crystal, space group, system, theory, result
Ag1 Bi1 O2, No. 12, "+2.4% uniaxial strain along [001], other dimensions held", GGA-PBEsol, ⟨d_NN⟩ 2.068 Å; shortest Ag–neighbor distance in the first coordination shell 2.025 Å; distance from silver to the furthest atom in its first coordination sphere 2.042 Å
AlBN2, Pmc21, "+3% uniaxial strain along [100], other dimensions held", GGA-PBEsol, ⟨d_NN⟩ 1.672 Å; shortest Al–neighbor distance in the first coordination shell 1.860 Å; distance from aluminum to the furthest atom in its first coordination sphere 1.901 Å
NaCrO2 (sodium chromium oxide), No. 12, "-4.5% biaxial strain in the (001) plane, other dimensions held", GGA-PBEsol, ⟨d_NN⟩ 2.030 Å; shortest Cr–neighbor distance in the first coordination shell 1.960 Å; distance from chromium to the furthest atom in its first coordination sphere 1.966 Å
AgIn2Sn2, I4/mmm, "+2% uniaxial strain along [110], other dimensions held", GGA-PBEsol, ⟨d_NN⟩ 3.124 Å; shortest In–neighbor distance in the first coordination shell 3.277 Å; distance from indium to the furthest atom in its first coordination sphere 3.422 Å
InTe (indium(II) telluride), -, "two-dimensional crystal, -1% biaxial strain in its plane", GGA-PBE, ⟨d_NN⟩ 2.845 Å; vertical height h between the lowest and highest atoms 5.644 Å; shortest In–neighbor distance in the first coordination shell 2.817 Å; distance from indium to the furthest atom in its first coordination sphere 2.872 Å
Cl1 Fe2 P1, No. 156, on the lattice of Co2PCl, GGA-PBEsol, ⟨d_NN⟩ 2.175 Å; Fe-site bond length averaged over the 4 nearest neighbours 2.219 Å
Ta2O5 (ditantalum pentoxide), No. 8, +4.5% shear strain between [100] and [010], r²SCAN, ⟨d_NN⟩ 1.932 Å; shortest O–neighbor distance in the first coordination shell 1.864 Å
Cd2 Hg1 Se1 Te2, No. 119, on the lattice of HgZn2SeTe2, GGA-PBE, ⟨d_NN⟩ 2.659 Å; Cd-site bond length averaged over the 4 nearest neighbours 2.657 Å
WMoN2, P-6m2, +3.6% shear strain between [1-100] and [0001], GGA-PBEsol, ⟨d_NN⟩ 2.130 Å; shortest N–neighbor distance in the first coordination shell 2.120 Å; distance from nitrogen to the furthest atom in its first coordination sphere 2.222 Å
MgCdZnO3, P3m1, "+1% biaxial strain in the (0001) plane, other dimensions held", GGA-PBEsol, ⟨d_NN⟩ 2.023 Å; shortest Mg–neighbor distance in the first coordination shell 1.976 Å; distance from magnesium to the furthest atom in its first coordination sphere 2.033 Å
Ta4Mo2RuCo, R-3m, "+2% biaxial strain in the (0001) plane, other dimensions held", GGA-PBEsol, ⟨d_NN⟩ 2.701 Å; shortest Co–neighbor distance in the first coordination shell 2.698 Å; distance from cobalt to the furthest atom in its first coordination sphere 2.768 Å
BaZnO2, P3121, "+1.5% biaxial strain in the (0001) plane, other dimensions held", GGA-PBE, ⟨d_NN⟩ 2.160 Å; shortest Zn–neighbor distance in the first coordination shell 1.970 Å; distance from zinc to the furthest atom in its first coordination sphere 2.079 Å